First-principles data

PBE gives Ti2WOs3Si3 in Ima2 a net moment of 0.0 μB/atom.
PBE predicts that Rb5GaSe4 in P21/m has a net moment of 0.0 μB/atom.
HSE06+D3 gives Mg3Fe2O4(OH)4 in P-3m1 a net moment of 0.0 μB/atom.
PBE predicts that LaLuS3 in Pnma has a net moment of 0.0 μB/atom.
r2SCAN+rVV10 gives Li2SrCaH6 in R32 a net moment of 0.0 μB/atom.
r2SCAN gives Ba2SrFe2O6 in I4/mmm a net moment of 0.0 μB/atom.
HSEsol gives Ba2SiTeS3 in P21/m a net moment of 0.0 μB/atom.
r2SCANh predicts that HgZr2O4F2 in Imm2 has a net moment of 0.0 μB/atom.
r2SCAN gives Zr3H4 in Fd-3m a net moment of 0.0 μB/atom.
PBE predicts that WSCl4 in I4 has a net moment of 0.0 μB/atom.
r2SCAN+U gives Mn5Ti7O16 in P-1 a net moment of 0.3 μB/atom.
r2SCAN gives Y4Se3 in Pm-3m a net moment of 0.0 μB/atom.
HSE06 predicts that TmTaO4 in P2/c (remark: 4f moments left out) has a net moment of 0.0 μB/atom.
r2SCAN gives Mg2Au5 in C2/m a net moment of 0.0 μB/atom.
HSEsol predicts that chalcopyrite LiInTe2 has a net moment of 0.0 μB/atom.
r2SCAN predicts that YAgAl in P-62m has a net moment of 0.0 μB/atom.
r2SCAN+D4 predicts that CdCl2-type CdBr2 has a net moment of 0.0 μB/atom.
r2SCAN+rVV10 gives TaNb4MoAl2 in P-4m2 a net moment of 0.0 μB/atom.
vdW-DF-cx predicts that LaBiOS2 in P4/nmm has a net moment of 0.0 μB/atom.
r2SCAN gives ScNbO4 in P4/nbm a net moment of 0.0 μB/atom.
r2SCAN gives Sr2CdWO6 in C2/m a net moment of 0.0 μB/atom.
HSEsol gives Cs2NaP7 in Cm a net moment of 0.0 μB/atom.
HSE06 predicts that Sr2NbMoO6 in P-1 has a net moment of 0.0 μB/atom.
r2SCAN+rVV10 gives Na2CaTa2O7 in I4/mmm a net moment of 0.0 μB/atom.
r2SCAN+rVV10 predicts that HgNb2S4 in R-3m has a net moment of 0.2 μB/atom.
r2SCAN gives FeCoP3S in P21 a net moment of 0.0 μB/atom.
r2SCAN predicts that ScMgGe in I4/mmm has a net moment of 0.0 μB/atom.
r2SCAN predicts that CaRh3B2 in P6/mmm has a net moment of 0.0 μB/atom.
r2SCAN+rVV10 predicts that Ga(OH)F2 in C2/c has a net moment of 0.0 μB/atom.
r2SCAN predicts that AuIn3Bi in R3m has a net moment of 0.0 μB/atom.
r2SCAN+U predicts that MnSe2O7 in R-3 has a net moment of 0.0 μB/atom.
r2SCAN gives GdCuAs2 in P21/m a net moment of 0.0 μB/atom.